WGeSi, thin film exposing the (001) face, thickness ≈ 12 Å, indexed as {101} in the underlying tetragonal cell, Pd substituted for the outermost Ge by GGA-PBE → DOS near EF (about ±0.2 eV) 0.701 states/eV per atom
Zr3Ga2 [P4/mbm], (100) surface, 3.6 Å film by GGA-PBEsol → DOS near EF (about ±0.2 eV) 1.563 states/eV per atom
rutile VO2 [P42/mnm], (100) surface, 11.3 Å film by r²SCAN+rVV10 → DOS near EF (about ±0.2 eV) 0.329 states/eV per atom, spin polarisation in the vicinity of the Fermi level 100 %
AuPt, (110) film, about 8 Å thick by GGA-PBE → DOS near EF (about ±0.2 eV) 0.874 states/eV per atom
AgCu2Al3(100) [C2], 4.5 Å thick layer by r²SCAN (remark: doubtful) → DOS near EF (about ±0.2 eV) 0.408 states/eV per atom
Ni3Sn2Sb2(001) [C2/m], 15.1 Å thick layer by GGA-PBEsol → DOS near EF (about ±0.2 eV) 0.445 states/eV per atom
C54 TiSi2 [Fddd], (010) surface, 4.1 Å film by GGA-PBE → DOS near EF (about ±0.2 eV) 0.753 states/eV per atom
MnNi2Ge2(001) [Cmcm], 14.4 Å thick layer by r²SCAN (remark: doubtful) → DOS near EF (about ±0.2 eV) 1.366 states/eV per atom
L12 AuCu3 by MS2 → DOS near EF (about ±0.2 eV) 0.274 states/eV per atom
delta-WN [P-6m2], (11-20) surface, 10.0 Å film by vdW-DF-C09 → DOS near EF (about ±0.2 eV) 0.489 states/eV per atom
Li(001) [Fm-3m], 8.6 Å thick layer by r²SCAN → DOS near EF (about ±0.2 eV) 0.482 states/eV per atom
Cr3S4-type Co3Se4(001), 10.7 Å thick layer by GGA-PBE → DOS near EF (about ±0.2 eV) 0.848 states/eV per atom, spin polarisation in the vicinity of the Fermi level -12.29 %, largest local magnetic moment (spin contribution) 0.939 μ_B
L12 Pd3Fe(111) [Pm-3m], 9.0 Å thick layer by LDA (VWN) → DOS near EF (about ±0.2 eV) 0.944 states/eV per atom, spin polarisation in the vicinity of the Fermi level -49.30 %, largest local magnetic moment (spin contribution) 3.283 μ_B
L10 CoPt(110), 5.6 Å thick layer by GGA-PBEsol → DOS near EF (about ±0.2 eV) 1.657 states/eV per atom, spin polarisation in the vicinity of the Fermi level -66.67 %, largest local magnetic moment (spin contribution) 2.014 μ_B
MnP-type RhGe(100), 5.7 Å thick layer by GGA-PBE (remark: doubtful) → DOS near EF (about ±0.2 eV) 0.658 states/eV per atom
Mo5As4 [I4/m], (110) surface, 6.8 Å film by GGA-PBE → DOS near EF (about ±0.2 eV) 0.883 states/eV per atom
NaBi, thin film exposing the (110) face, film thickness ~12 Å, {100}-oriented with respect to the parent cubic axes, Li in place of the outermost Na by PW91 (remark: doubtful) → DOS near EF (about ±0.2 eV) 0.495 states/eV per atom
ZrTi2N3(10-10) [P-3m1], 10.7 Å thick layer by rev-vdW-DF2 → DOS near EF (about ±0.2 eV) 0.476 states/eV per atom
Ni2Cu [P-3m1], (11-20) surface, 3.8 Å film by LDA → DOS near EF (about ±0.2 eV) 1.682 states/eV per atom, spin polarisation in the vicinity of the Fermi level -75.07 %, largest local magnetic moment (spin contribution) 0.709 μ_B
TiRuO4(100) [P-42_1m], 7.0 Å thick layer by GGA-PBEsol → DOS near EF (about ±0.2 eV) 0.782 states/eV per atom
ordered Zr0.5Ti0.5Si2 [Amm2] by GGA-PBE → DOS near EF (about ±0.2 eV) 0.237 states/eV per atom
ZnAl2(10-10) [P-3m1], 9.7 Å thick layer by GGA-PBE → DOS near EF (about ±0.2 eV) 0.358 states/eV per atom
face-centered cubic Ba(111), 3.6 Å thick layer by MS2 → DOS near EF (about ±0.2 eV) 4.848 states/eV per atom
La3ScGe3(11-20) [P-6m2], 11.7 Å thick layer by GGA-PBE → DOS near EF (about ±0.2 eV) 0.650 states/eV per atom